Computed values

hexagonal AlMo4SiN2 (space group P-6m2, no. 187), keeping the Ti4AlSiN2 lattice / r²SCAN / ⟨d_NN⟩ 2.268 Å / average distance from the Mo site to its 3 nearest neighbors 2.145 Å
L12 Ni3Cr, +2% strain along the [001] axis, no transverse cell relaxation / r²SCAN / ⟨d_NN⟩ 2.495 Å / shortest Cr nearest-neighbour distance 2.495 Å / distance from chromium to the furthest atom in its first coordination sphere 2.520 Å
tetragonal SnLiCa (space group I4/mmm, no. 139), keeping the CaLiBi lattice / r²SCAN / ⟨d_NN⟩ 3.055 Å / average distance from the Sn site to its 9 nearest neighbors 3.173 Å
tetragonal PtRh2ScB (space group P4/mmm, no. 123), keeping the ScRh2NiB lattice / r²SCAN / ⟨d_NN⟩ 2.154 Å / average distance from the Pt site to its 2 nearest neighbors 1.928 Å
tetragonal MoNbTi3Si3 (space group P4mm, no. 99), keeping the Ti3NbMoAl3 lattice / r²SCAN / ⟨d_NN⟩ 2.680 Å / average distance from the Si site to its 12 nearest neighbors 2.847 Å
tetragonal ordered CdS0.2Te0.8 (space group I-4, no. 82), shear strain of +2.25% between the [001] and [110] directions / HSE06 / ⟨d_NN⟩ 2.701 Å / shortest Te nearest-neighbour distance 2.822 Å / distance from tellurium to the furthest atom in its first coordination sphere 2.858 Å
tetragonal Y2SiSe (space group P4/mmm, no. 123), keeping the Sc2SiSe lattice / r²SCAN / ⟨d_NN⟩ 2.724 Å / average distance from the Y site to its 6 nearest neighbors 2.733 Å
tetragonal Al4CuIr5 (space group P4/mmm, no. 123), keeping the Ni5CuAl4 lattice / r²SCAN / ⟨d_NN⟩ 2.445 Å / average distance from the Ir site to its first coordination shell 2.610 Å
orthorhombic HgSiTe (space group Pmmn, no. 59), keeping the HgSiSe lattice / PBEsol / ⟨d_NN⟩ 2.679 Å / average distance from the Te site to its 5 nearest neighbors 2.744 Å
Sc2AlF9 (space group P-3m1), -2.4% biaxial strain in the (0001) plane, other dimensions held / r²SCAN / ⟨d_NN⟩ 1.860 Å / shortest F nearest-neighbour distance 1.779 Å / distance from fluorine to the furthest atom in its first coordination sphere 1.985 Å
tetragonal RuVSi (space group I4mm, no. 107), keeping the MoRuSi lattice / r²SCAN / ⟨d_NN⟩ 2.539 Å / average distance from the V site to its 14 nearest neighbors 2.801 Å
tetragonal gadolinium orthoarsenate (GdAsO4) (space group I41/amd, no. 141), shear strain of +3.38% between the [110] and [001] directions / PBEsol / ⟨d_NN⟩ 1.801 Å / shortest Gd nearest-neighbour distance 2.312 Å / distance from gadolinium to the furthest atom in its first coordination sphere 2.446 Å
orthorhombic Au5Pd (space group Cmmm, no. 65), keeping the NiAu5 lattice / r²SCAN / ⟨d_NN⟩ 2.818 Å / average distance from the Pd site to its 12 nearest neighbors 2.842 Å
HfTi2Mo (space group Immm), on the lattice of HfTi2Cr / r²SCAN / ⟨d_NN⟩ 2.639 Å / average distance from the Mo site to its 8 nearest neighbors 2.695 Å
InGa4BAs6 (space group P3m1), on the lattice of InGa4BP6 / r²SCAN / ⟨d_NN⟩ 2.291 Å / average distance from the As site to its first coordination shell 2.343 Å
tetragonal ordered Hf0.5Zr0.5CoAs (space group P-4m2, no. 115), keeping the HfZrIr2As2 lattice / HSE06 / ⟨d_NN⟩ 2.636 Å / average distance from the Co site to its 8 nearest neighbors 2.637 Å
Ruddlesden-Popper Fe2Sr3O6, shear strain of +4.5% between the [001] and [110] directions / r²SCAN (remark: not the ground state) / ⟨d_NN⟩ 2.085 Å / shortest Fe nearest-neighbour distance 1.893 Å / distance from iron to the furthest atom in its first coordination sphere 1.979 Å
tetragonal MgHf (space group P4/nmm, no. 129), keeping the HfCd lattice / r²SCAN / ⟨d_NN⟩ 3.035 Å / average distance from the Mg site to its 12 nearest neighbors 3.133 Å
tetragonal Bi2OS2 (space group P4/nmm, no. 129), shear strain of +6.75% between the [001] and [100] directions / HSE06+D3 / ⟨d_NN⟩ 2.457 Å / shortest O nearest-neighbour distance 2.300 Å / distance from oxygen to the furthest atom in its first coordination sphere 2.351 Å
rhombohedral ZnSc2GeO6 (space group R3, no. 146), shear strain of +1.8% between the [11-20] and [1-100] directions / r²SCAN / ⟨d_NN⟩ 1.947 Å / shortest Sc nearest-neighbour distance 2.051 Å / distance from scandium to the furthest atom in its first coordination sphere 2.173 Å
monoclinic TaZr2C2 (space group C2/c, no. 15), keeping the Ti2TaC2 lattice / r²SCAN / ⟨d_NN⟩ 2.117 Å / average distance from the Zr site to its 4 nearest neighbors 2.216 Å
tetragonal La2AsO2 (space group I4/mmm, no. 139), keeping the Y2AsO2 lattice / PBEsol / ⟨d_NN⟩ 2.466 Å / average distance from the La site to its 4 nearest neighbors 2.272 Å
tetragonal titanium orthosilicate (TiSiO4) (space group I-4m2, no. 119), keeping the TiGeO4 lattice / HSE06 / ⟨d_NN⟩ 1.840 Å / average distance from the Si site to its 6 nearest neighbors 1.846 Å
tetragonal InZrLu2 (space group P4/mmm, no. 123), keeping the Sc2ZrIn lattice / r²SCAN / ⟨d_NN⟩ 3.126 Å / average distance from the Lu site to its 12 nearest neighbors 3.210 Å